DFT results

We ran r2SCAN meta-GGA on a freestanding sheet of indium sesquitelluride (In₂Te₃) and found that its E_vac − EF is 5.65 eV.
When wolfram (W) is calculated with PBE+SOC, the near-Fermi-level density of states (DOS, window half-width ≈ 0.2 eV) is 0.433 states/eV per atom and the mean Fermi velocity ⟨vF⟩ is 8.124 10⁵ m/s.